| compound | system | functional | result |
|---|---|---|---|
| Ag + Ag system (two neutral atoms in free space) | lowest electronic state found, unrestricted calculation | scalar-relativistic r²SCAN | expectation value of S² (0.35 Å apart) 6.02; expectation value of S² (0.4 Å apart) 12.03; expectation value of S² (0.45 Å apart) 12.03; expectation value of S² (0.5 Å apart) 12.02; expectation value of S² (0.6 Å apart) 0.00; expectation value of S² (0.7 Å apart) 0.00 |
| single gas-phase pair of neutral S and Zn atoms | lowest electronic state found, unrestricted calculation | scalar-relativistic r²SCAN | expectation value of S² (0.5 Å apart) 0.00; expectation value of S² (0.6 Å apart) 0.00; expectation value of S² (0.7 Å apart) 0.00; expectation value of S² (0.8 Å apart) 0.00; expectation value of S² (0.9 Å apart) 0.00; expectation value of S² (1 Å apart) 0.00 |
| single gas-phase pair of neutral Y and Cd atoms | lowest electronic state found, unrestricted calculation | scalar-relativistic r²SCAN | expectation value of S² (1.3 Å apart) 3.77; expectation value of S² (1.4 Å apart) 3.77; expectation value of S² (1.5 Å apart) 3.77; expectation value of S² (1.6 Å apart) 3.75; expectation value of S² (1.8 Å apart) 3.75; expectation value of S² (2 Å apart) 3.76 |
| an isolated pair of neutral F and Mo atoms | lowest electronic state found, spin-unrestricted | scalar-relativistic r²SCAN | expectation value of S² (1.1 Å apart) 0.76; expectation value of S² (1.2 Å apart) 0.76; expectation value of S² (1.3 Å apart) 0.77; expectation value of S² (1.4 Å apart) 8.75; expectation value of S² (1.5 Å apart) 8.75; expectation value of S² (1.6 Å apart) 8.76 |
| an isolated pair of neutral Li and Cs atoms | lowest electronic state found, spin-unrestricted | scalar-relativistic r²SCAN | expectation value of S² (1.4 Å apart) 2.00; expectation value of S² (1.5 Å apart) 2.00; expectation value of S² (1.6 Å apart) 2.00; expectation value of S² (1.8 Å apart) 2.00; expectation value of S² (2 Å apart) 2.00; expectation value of S² (2.2 Å apart) 0.19 |
| single gas-phase pair of neutral B and Hf atoms | lowest electronic state found, unrestricted calculation | scalar-relativistic r²SCAN | expectation value of S² (0.15 Å apart) 3.75; expectation value of S² (0.2 Å apart) 3.75; expectation value of S² (0.25 Å apart) 3.75; expectation value of S² (0.3 Å apart) 0.75; expectation value of S² (0.35 Å apart) 0.75; expectation value of S² (0.4 Å apart) 0.75 |